DFT results

formula, space group, system, functional, remark, result
amorphous In-Ga-Zn oxide (In:Ga:Zn = 2:2:1), -, interstitial H (charge +1), r²SCAN, "not checked against measurements; a learned potential made the glass; without the cell's charged background, about 0.2 eV higher per unit of positive charge; with the core hole its sign may differ; some sites include a lasting rearrangement of the glass", "initial-state O 1s binding-energy shift (averaged over the O other than a hydroxyl's within 4 Å of the defect, relative to the same atoms without it, mean over 32 sites) 0.09 eV; initial-state O 1s binding-energy shift (averaged over the O other than a hydroxyl's within 4 Å of the defect, relative to the same atoms without it, lowest of 32 sites) -0.10 eV; initial-state O 1s binding-energy shift (averaged over the O other than a hydroxyl's within 4 Å of the defect, relative to the same atoms without it, highest of 32 sites) 0.24 eV"
gaseous tetrakis(dimethylamido)hafnium (Hf(NMe2)4), -, "N atom (bonded to 2 C and Hf; one of 4 alike), isolated molecule", r2SCAN on r2SCAN+rVV10 geometries, -, "Bader charge of N (ground state) -1.32 e; Bader charge of N (with the core hole, counting its charge) -1.20 e"
the gas-phase reaction Sn(iPr)4 → SnH(iPr)3 + propene, -, -, ωB97M-V//PBE0-D3(BJ), not checked against measurements, activation enthalpy at 298 K (one step) 312.5 kJ/mol; Gibbs energy of activation at 298 K and 1 bar (one step) 314 kJ/mol; Gibbs energy of activation at 500 K and 1 bar (one step) 313 kJ/mol; Gibbs energy of activation at 700 K and 1 bar (one step) 312 kJ/mol
gas-phase reaction WF3Cl3 → WF2Cl3 + F, -, -, a collision-limit estimate on CCSD(T)//PBE0-D3(BJ), not checked against measurements, log10 of an upper bound on the high-pressure rate constant in s⁻¹ (200 °C) -25.7; log10 of an upper bound on the high-pressure rate constant in s⁻¹ (300 °C) -18.2; log10 of an upper bound on the high-pressure rate constant in s⁻¹ (400 °C) -12.9
gaseous HfF2(NMe2)2, -, name: bis(dimethylamido)difluorohafnium, ωB97M-V//ωB97X-D3(BJ), -, N 2p share of the orbital emptied by vertical ionization 68 %; H 1s share of the orbital emptied by vertical ionization 18 %; Hf 5d share of the orbital emptied by vertical ionization 7 %; root-mean-square radius of the orbital emptied by vertical ionization 1.5 Å
reaction MoBr* → Mo* + Br* on Si-terminated tetragonal MoSi2(112) precovered with 7.3 Si per nm², -, 1.24 nm² cell, harmonic transition-state theory on rev-vdW-DF2, "this method missed its lab check on clean surfaces' barriers; the surface itself rearranges; the layer rearranges into a lower form than its reference; the search may have missed a lower arrangement of the layer; only an estimate, as no saddle converged", "log10 of the backward rate constant in s⁻¹ (300 °C, per site at unit coverages) 10.3"
"MFM capacitor at V = 0 (film: Pca21 Hf0.5Zr0.5O2 (001), both electrodes: Mo (110))", -, "8 cation planes thick, ordered alloy, bcc Mo strained to fit the film, abrupt single-domain model, polarization counted from cubic fluorite, with 1/2 O added for each outermost cation at its top interface, polarized toward the top interface, at the interface that the polarization points away from", r2SCAN+rVV10, not checked against measurements, distance from the film's outermost cations to the electrode's first plane 2.79 Å; buckling of the electrode's first plane 0.26 Å; Bader charge of the nearer half of the electrode 3.06 e/nm²; mean Bader charge of the film's outermost O -1.25 e; greatest height of the film's O beyond its outermost cations 1.48 Å
gas-phase reaction W((CH3)3CN)2(N(CH3)2)2 → W((CH3)3CN)2(CH3NCH2) + HN(CH3)2, -, -, rev-vdW-DF2//PBE0-D3(BJ), "not checked against measurements; a species has a lower, rearranged form", reaction enthalpy at 298 K 254.8 kJ/mol
alpha-Si3N4, -, "Au at the Si position, on the 6c site with 4 N neighbours at a mean 1.74 Å", DD-RSH-CAM, "spin-orbit coupling matters here, and is left out; less sure for a partly filled d or f shell; the carriers may be the host's own; a charge may not be stable", transition level above valence band (+3/0) 1.21 eV; transition level below conduction band (+3/0) 6.04 eV
cubic Al3Sc, Pm-3m, "vacancy-assisted Na migration, on Al's site, paired with a vacancy of Al", PBEsol on r2SCAN geometries, not checked against measurements; activation energies built on it missed their lab check, migration barrier (in all three dimensions) 1.03 eV; top of the highest hop in which the guest moves (above the lowest guest-vacancy pair) 0.25 eV
"Si(100)-2×1:H, with a single H on every dimer atom", -, "reaction BuPO3H2 → O2P(OH)Bu* + H* (by O-H scission, opening one of the surface's Si-Si bonds; BuPO3H2 = butylphosphonic acid), 1.18 nm² cell, gas at 10 Pa", transition-state theory on HSE06-D3(BJ)//r2SCAN+rVV10, "r2SCAN+rVV10 missed its lab check on sticking probabilities; a lower path may exist; the product can fall back, so it assumes a further step that takes 1 s; with estimated vibrations", "log10 of the net rate per site in s⁻¹, ignoring competing reactions (150 °C) -6.2; log10 of the net rate per site in s⁻¹, ignoring competing reactions (250 °C) -5.6; log10 of the net rate per site in s⁻¹, ignoring competing reactions (350 °C) -6.5; log10 of the net rate per site in s⁻¹, ignoring competing reactions (450 °C) -7.7"
"(Sc, Ta) co-doped monoclinic HfO2 (P21/c) with 3.12% Sc and 3.12% Ta on the cation sites", -, "stress-free, one quasi-random Hf30ScTaO64 cell", r2SCAN+rVV10, -, density 10.038 g/cm³; effective polar phonon frequency 346 cm-1
"metal-insulator-metal stack (amorphous HfO2, TiN(001) electrodes, O excess of 5.2 atoms/nm²)", -, "N vacancy (4.3 Å into the electrode from the electrode's outer plane; nearest its centre are Ti at 2.2 Å, Ti at 2.2 Å and Ti at 2.2 Å) in a stack", PBEsol on r2SCAN geometries, "atoms' shifts narrowly missed their lab check; one small model of the interface; the stack has a lower, rebuilt form; includes a wider rearrangement of the stack", "initial-state N 1s binding-energy shift caused by the defect (mean over 3 atoms 3.0 Å from the defect's centre, the 4th highest in value of 6 sorts there) 0.01 eV; initial-state N 1s binding-energy shift caused by the defect (mean over 2 atoms 3.0 Å from the defect's centre, the 3rd highest in value of 6 sorts there) 0.06 eV; initial-state N 1s binding-energy shift caused by the defect (mean over 2 atoms 3.0 Å from the defect's centre, the 2nd highest in value of 6 sorts there) 0.20 eV; initial-state N 1s binding-energy shift caused by the defect (one atom 3.0 Å from the defect's centre, the highest in value of 6 sorts there) 0.33 eV; initial-state N 1s binding-energy shift caused by the defect (one atom 3.1 Å from the defect's centre) -0.36 eV; initial-state Ti 2p binding-energy shift caused by the defect (one atom 3.5 Å from the defect's centre) 0.09 eV"
a-InGaZnO4 at a low density of 5.53 g/cm³, -, "O vacancy (charge +1; the missing O was bonded to 3 In and 1 Ga; nearest metals Ga at 2.2 Å, In at 2.3 Å, In at 2.4 Å, In at 2.8 Å and In at 3.0 Å)", HSE06 on r2SCAN geometries, not checked against measurements; a learned potential made the glass; this form is never the stable one in HSE06, "standard deviation of the whole ESR pattern from In, Ga and H hyperfine splittings 565.0 mT; standard deviation of the whole ESR pattern from In, Ga and H hyperfine splittings (without the nucleus that adds most) 9.6 mT; participation ratio of the spin (as a share of a cell of about 170 atoms) 0.027"
"V–Mn pair (neutral atoms, isolated)", -, "lowest electronic state found, spin-unrestricted", scalar-relativistic LDA, unlike r2SCAN's, net number of unpaired spins (0.5 Å apart) 0.00
rutile TiO2 with 2 Al_Ti and 1 V_O per 8-f.u. cell, -, "one quasi-random cell, stress-free, space group Cm, the ideal rutile cell's axes a ≤ b, single domain at 0 K and fixed strain", GGA-PBEsol, the same calculation in r2SCAN+rVV10 missed its lab check; undoped rutile TiO2 comes out much too soft, mean static permittivity 44.5; static permittivity along a 48.2; static permittivity along b 48.2; static permittivity along c 37.0